Calculated properties

## cubic O$_{3}$Sc$_{2}$, vanadium substitutional on scandium, Wyckoff position 24d, 6 O neighbors, mean distance 2.12 Å, chemical potentials referenced to the elemental phases (Δμ$_{i}$ = 0)
r²SCAN with HSE06 band edges results
remark: not checked against measurements
midgap formation energy: 3.24 eV
favoured charge state with the Fermi energy at the middle of the band gap: 0.00 e

## InAlP2 [P-4m2], interstitial Na, with the pure elements as reservoirs
rev-vdW-DF2 with HSE06 band edges results
remark: a lower state may be missing; not checked against measurements
midgap formation energy: 0.76 eV
favoured charge state with the Fermi energy at the middle of the band gap: 1 e

## Zn4SeS3 [P-43m], interstitial B, an ordered alloy, with the pure elements as reservoirs
r²SCAN with HSE06 band edges results
remark: a lower state may be missing; not checked against measurements
midgap formation energy: 3.83 eV
favoured charge state with the Fermi energy at the middle of the band gap: 1 e

## cubic MgSe$_{8}$Zn$_{7}$ [F$\bar{4}$3m, #216], arsenic substitutional on selenium, ordered alloy, 16e, Zn×4 at 2.47 Å on average, atoms exchanged with elemental reservoirs
rev-vdW-DF2 with HSE06 band edges results
remark: not checked against measurements
midgap formation energy: 1.69 eV
favoured charge state with the Fermi energy at the middle of the band gap: -1 e

## ferroelectric LiNbO$_{3}$, gadolinium substitutional on niobium, atoms exchanged with reservoirs of the pure elements
rev-vdW-DF2 with HSE06 band edges results
remark: the guest's 4f shell is frozen; not checked against measurements
midgap formation energy: 1.56 eV
favoured charge state with the Fermi energy at the middle of the band gap: -2 e

## rock-salt PbSe [Fm-3m], interstitial O, with the pure elements as reservoirs
HSE06 results
remark: a lower state may be missing; not checked against measurements
midgap formation energy: -0.11 eV
favoured charge state with the Fermi energy at the middle of the band gap: -2 e
formation energy in the 0 charge state with the Fermi level at the valence band maximum: 0.13 eV
formation energy in the -2 charge state with the Fermi level at the valence band maximum: 0.61 eV

## HfSiO4 [I41/amd], Sc on Si's site, with the pure elements as reservoirs
r²SCAN with HSE06 band edges results
remark: not converged with the cell's size; not checked against measurements
midgap formation energy: 1.01 eV
favoured charge state with the Fermi energy at the middle of the band gap: -1 e

## zincblende GaP [F$\bar{4}$3m, #216], lithium in an interstitial position, atoms exchanged with reservoirs of the pure elements
HSE06 results
remark: a lower state may be missing; not checked against measurements
midgap formation energy: -0.07 eV
favoured charge state with the Fermi energy at the middle of the band gap: 1 e
formation energy in the +1 charge state with the Fermi level at the valence band maximum: -1.20 eV

## In3AlAs4 [P-43m], interstitial Mn, an ordered alloy, with the pure elements as reservoirs
rev-vdW-DF2 with HSE06 band edges results
remark: a lower state may be missing; not checked against measurements
midgap formation energy: 1.07 eV
favoured charge state with the Fermi energy at the middle of the band gap: 2 e

## galena (PbS), gadolinium substitutional on lead, atoms exchanged with reservoirs of the pure elements
HSE06 results
remark: the guest's 4f shell is frozen; not checked against measurements
midgap formation energy: -4.36 eV
favoured charge state with the Fermi energy at the middle of the band gap: 1 e
formation energy in the +1 charge state with the Fermi level at the valence band maximum: -4.76 eV

## cubic Al$_{4}$AsSb$_{3}$ [P$\bar{4}$3m, #215], copper in an interstitial position, ordered structure, atoms exchanged with the bulk elements
HSE06 results
remark: a lower state may be missing; not checked against measurements
midgap formation energy: 0.97 eV
favoured charge state with the Fermi energy at the middle of the band gap: 1 e
formation energy in the +1 charge state with the Fermi level at the valence band maximum: 0.26 eV
formation energy in the 0 charge state with the Fermi level at the valence band maximum: 1.52 eV

## monoclinic BiSbTe$_{3}$ [P2/m, #10], nitrogen in an interstitial position, ordered structure, atoms exchanged with the bulk elements
r²SCAN+rVV10 with HSE06 band edges results
remark: an unsure finite-size correction; a lower state may be missing; not checked against measurements
midgap formation energy: 2.25 eV
favoured charge state with the Fermi energy at the middle of the band gap: -1 e

## orthorhombic MgO$_{2}$Zn [Pmc2$_{1}$, #26], lithium substitutional on zinc, ordered structure, atoms exchanged with the bulk elements
r²SCAN with HSE06 band edges results
remark: not checked against measurements
midgap formation energy: 0.65 eV
favoured charge state with the Fermi energy at the middle of the band gap: -1 e

## cubic AlAs$_{8}$Ga$_{7}$ [F$\bar{4}$3m, #216], ruthenium substitutional on aluminum, ordered structure, atoms exchanged with the bulk elements
r²SCAN with HSE06 band edges results
remark: not checked against measurements
midgap formation energy: 2.61 eV
favoured charge state with the Fermi energy at the middle of the band gap: 0.00 e

## monoclinic As2Se3 [P21/c], vanadium (V, which isn't a vacancy) on As's site, on the 4e site with 3 Se neighbours at a mean 2.42 Å, with the pure elements as reservoirs
HSE06 results
remark: a hybrid suits this metal reservoir poorly; not checked against measurements
midgap formation energy: -1.50 eV
favoured charge state with the Fermi energy at the middle of the band gap: 0.00 e
formation energy in the +1 charge state with the Fermi level at the valence band maximum: -1.76 eV
formation energy in the 0 charge state with the Fermi level at the valence band maximum: -1.50 eV
formation energy in the -1 charge state with the Fermi level at the valence band maximum: -0.21 eV

## 3R-MoS$_{2}$ [R3m, #160], barium substitutional on molybdenum, atoms exchanged with reservoirs of the pure elements
HSE06 results
remark: a hybrid suits this metal reservoir poorly; not checked against measurements
midgap formation energy: 5.92 eV
favoured charge state with the Fermi energy at the middle of the band gap: -1 e
formation energy in the 0 charge state with the Fermi level at the valence band maximum: 6.30 eV
formation energy in the -1 charge state with the Fermi level at the valence band maximum: 6.57 eV
formation energy in the -2 charge state with the Fermi level at the valence band maximum: 7.48 eV